DFT results

Calculations on Fr2AsIBr4 (#107) with HSE06 yield a θD^el of 93.17 K.
Calculations on MgPt2Al (#123) with HSE06 yield a θD^el of 326.2 K.
Calculations on Mg2Hg2ZnTe5 (R3m) with PBEsol yield a θD^el of 160.6 K.
Calculations on Li7O2I3 (I4/mmm) with PBEsol yield a θD^el of 294.9 K.
With PBEsol, we obtain for LaSnSbS6 (#149) a θD^el of 243.4 K.
With HSE06, we obtain for ScRh2Cu (#123) a θD^el of 349.1 K.
Calculations on ZrNiGeSi (#31) with PBEsol yield a θD^el of 368.9 K.
With PBEsol, we obtain for ordered ZnSn0.5Si0.5P2 (#82) a θD^el of 408.4 K.
Calculations on Rh3Sb (#139) with PBEsol yield a θD^el of 338.9 K.
With PBEsol, we obtain for AgAlTe2 (#115) a θD^el of 187.2 K.
Calculations on CsZnP (#194) with PBEsol yield a θD^el of 259.7 K.
Calculations on Fr2ZnTe2 (#72) with PBEsol yield a θD^el of 94.67 K.